Calculated properties

Ag2MgSnTe4 [I-42m], temperature: 300; Boltzmann equation in PET-MAD, on a structure that the potential relaxed and DFT didn't; share of the lattice thermal conductivity that is tunnelling between modes at 300 K by the Boltzmann equation in a learned potential 5.33 %; share of the heat-carrying phonons' scattering that is by four-phonon collisions at 300 K by the Boltzmann equation in a learned potential 24.6 %; free path beyond which half of the heat is carried at 300 K by the Boltzmann equation in a learned potential 54.2 nm; lattice thermal conductivity along a at 300 K by the Boltzmann equation in a learned potential 1.56 W/(m K); lattice thermal conductivity along b at 300 K by the Boltzmann equation in a learned potential 1.56 W/(m K); lattice thermal conductivity along c at 300 K by the Boltzmann equation in a learned potential 1.30 W/(m K)
ZrGeO4 [I41/amd], temperature: 300; Boltzmann equation in PET-MAD, on a structure that the potential relaxed and DFT didn't; share of the lattice thermal conductivity that is tunnelling between modes at 300 K by the Boltzmann equation in a learned potential 3.21 %; share of the heat-carrying phonons' scattering that is by four-phonon collisions at 300 K by the Boltzmann equation in a learned potential 5.0 %; free path beyond which half of the heat is carried at 300 K by the Boltzmann equation in a learned potential 37.5 nm; lattice thermal conductivity along a at 300 K by the Boltzmann equation in a learned potential 14.30 W/(m K); lattice thermal conductivity along b at 300 K by the Boltzmann equation in a learned potential 14.30 W/(m K); lattice thermal conductivity along c at 300 K by the Boltzmann equation in a learned potential 19.64 W/(m K)
ZnNi₃O₄ [Pm3̄m, cubic], temperature: 300; Boltzmann equation in PET-OMat, on a structure that the potential relaxed and DFT didn't; share of the lattice thermal conductivity that is tunnelling between modes at 300 K by the Boltzmann equation in a learned potential 2.05 %; share of the heat-carrying phonons' scattering that is by four-phonon collisions at 300 K by the Boltzmann equation in a learned potential 10.0 %; free path beyond which half of the heat is carried at 300 K by the Boltzmann equation in a learned potential 289.4 nm; lattice thermal conductivity along a at 300 K by the Boltzmann equation in a learned potential 23.10 W/(m K); lattice thermal conductivity along b at 300 K by the Boltzmann equation in a learned potential 23.10 W/(m K); lattice thermal conductivity along c at 300 K by the Boltzmann equation in a learned potential 23.10 W/(m K)
ZnBe4Te5 [I-4m2], temperature: 300; Boltzmann equation in PET-MAD, on a structure that the potential relaxed and DFT didn't; share of the lattice thermal conductivity that is tunnelling between modes at 300 K by the Boltzmann equation in a learned potential 0.00 %; share of the heat-carrying phonons' scattering that is by four-phonon collisions at 300 K by the Boltzmann equation in a learned potential 9.0 %; free path beyond which half of the heat is carried at 300 K by the Boltzmann equation in a learned potential 140.0 nm; lattice thermal conductivity along a at 300 K by the Boltzmann equation in a learned potential 33.36 W/(m K); lattice thermal conductivity along b at 300 K by the Boltzmann equation in a learned potential 33.36 W/(m K); lattice thermal conductivity along c at 300 K by the Boltzmann equation in a learned potential 18.18 W/(m K)
ordered Ga₁.₂₅Al₁.₇₅O₄ [R3m, rhombohedral], temperature: 300; Boltzmann equation in PET-MAD, on a structure that the potential relaxed and DFT didn't; share of the lattice thermal conductivity that is tunnelling between modes at 300 K by the Boltzmann equation in a learned potential 16.45 %; share of the heat-carrying phonons' scattering that is by four-phonon collisions at 300 K by the Boltzmann equation in a learned potential 5.8 %; free path beyond which half of the heat is carried at 300 K by the Boltzmann equation in a learned potential 7.3 nm; lattice thermal conductivity along a at 300 K by the Boltzmann equation in a learned potential 3.86 W/(m K); lattice thermal conductivity along b at 300 K by the Boltzmann equation in a learned potential 3.86 W/(m K); lattice thermal conductivity along c at 300 K by the Boltzmann equation in a learned potential 1.97 W/(m K)
CuMgPd₂O₄ [F222, orthorhombic], temperature: 300; Boltzmann equation in PET-OMat, on a structure that the potential relaxed and DFT didn't; share of the lattice thermal conductivity that is tunnelling between modes at 300 K by the Boltzmann equation in a learned potential 0.67 %; share of the heat-carrying phonons' scattering that is by four-phonon collisions at 300 K by the Boltzmann equation in a learned potential 12.1 %; free path beyond which half of the heat is carried at 300 K by the Boltzmann equation in a learned potential 108.2 nm; lattice thermal conductivity along a at 300 K by the Boltzmann equation in a learned potential 31.34 W/(m K); lattice thermal conductivity along b at 300 K by the Boltzmann equation in a learned potential 27.80 W/(m K); lattice thermal conductivity along c at 300 K by the Boltzmann equation in a learned potential 28.98 W/(m K)
NaAlSn₂Sb₄ [I4̄, tetragonal], temperature: 300; Boltzmann equation in PET-MAD, on a structure that the potential relaxed and DFT didn't; share of the lattice thermal conductivity that is tunnelling between modes at 300 K by the Boltzmann equation in a learned potential 2.94 %; share of the heat-carrying phonons' scattering that is by four-phonon collisions at 300 K by the Boltzmann equation in a learned potential 17.9 %; free path beyond which half of the heat is carried at 300 K by the Boltzmann equation in a learned potential 22.6 nm; lattice thermal conductivity along a at 300 K by the Boltzmann equation in a learned potential 1.82 W/(m K); lattice thermal conductivity along b at 300 K by the Boltzmann equation in a learned potential 1.82 W/(m K); lattice thermal conductivity along c at 300 K by the Boltzmann equation in a learned potential 1.74 W/(m K)
MnIr2O4 [Fd-3m], temperature: 300; Boltzmann equation in PET-OMat, on a structure that the potential relaxed and DFT didn't; share of the lattice thermal conductivity that is tunnelling between modes at 300 K by the Boltzmann equation in a learned potential 1.39 %; share of the heat-carrying phonons' scattering that is by four-phonon collisions at 300 K by the Boltzmann equation in a learned potential 12.4 %; free path beyond which half of the heat is carried at 300 K by the Boltzmann equation in a learned potential 90.4 nm; lattice thermal conductivity along a at 300 K by the Boltzmann equation in a learned potential 29.10 W/(m K); lattice thermal conductivity along b at 300 K by the Boltzmann equation in a learned potential 29.10 W/(m K); lattice thermal conductivity along c at 300 K by the Boltzmann equation in a learned potential 29.10 W/(m K)